{"formula": "amorphous InGaZnO4 with a low mass density of 5.53 g cm⁻³", "case": "O atom (bonded to 1 Ga and 2 Zn at 1.83 to 1.98 Å), defect-free quenched configuration #3", "xc": "r2SCAN", "remark": "such values missed their lab check; a learned potential made the glass", "quadrupole coupling C_Q of ¹⁷O [MHz]": -4.51, "field-gradient asymmetry η": 0.88}